When MgZnO2:Ta (space group Pmc2₁) with Ta substituting 6.25% of Zn, [Ta_Zn] = 1.3×10²¹ cm⁻³ (ordered alloy host, neutral periodic dopants, undoped r2SCAN lattice kept, Wyckoff site symmetry m, no SOC) is calculated with LAK on r2SCAN geometries (remark: not checked against measurements; another form is close in energy, and other methods may prefer it; its carriers are neither clearly free nor bound), the centroid of the second-lowest Ta d resonance in the conduction band, measured from the valence band maximum is 5.37 eV, the minimum energy of the second-lowest Ta d band within the conduction band, measured from the valence-band edge is 5.25 eV, the maximum energy of the second-lowest Ta d level within the conduction band above the VBM is 5.56 eV, the electron filling of the second-lowest Ta d-derived level in the conduction band is 0.0 % and the fraction of the second-lowest Ta d conduction-band state localized on Ta is 58 %.